DFT results

Crystal; Symmetry; Case; Functional; Remark; Surface energy per unit area [J/m²]
Mg3Au2Ag2; R-3m; (0001) surface, 13.4 Å film; LDA; doubtful: it includes the strain energy of another functional's geometry; 1.43
BaCa; P4/nmm; (100) surface, 9.3 Å film; HISS; doubtful: it includes the strain energy of another functional's geometry; 0.38
V₅RhPt₄(101); P4/mmm, No. 123; 10.6 Å thick layer; AM05; doubtful: it includes the strain energy of another functional's geometry; 3.11
Ba4SSe3; R-3m; (11-20) surface, 11.5 Å film; LDA; doubtful: it includes the strain energy of another functional's geometry; 0.80